Computed values

formula & system & functional & mean nearest-neighbour distance [Å] & height difference Δz between the highest and lowest atoms [Å] & distance from a substituted site to the nearest host atom in the film [Å] \\
\hline
tungsten & (110)-oriented film, approximately 11 Å thick, with Ti on the outermost W sites & DFT (PBEsol) & 2.692 & 8.780 & 2.685 \\